Calculated properties

At the r2SCAN level, CoMo₂Ni (space group Pmmm) shows an occupation n_4d per Mo atom of 5.3, a band center ε_4d − EF of occupied Mo states of -2.96 eV, an occupation n_3d per Co atom of 7.7, a band center ε_3d − EF of occupied Co states of -2.54 eV, an occupation n_3d per Ni atom of 8.8 and a band center ε_3d − EF of occupied Ni states of -2.27 eV.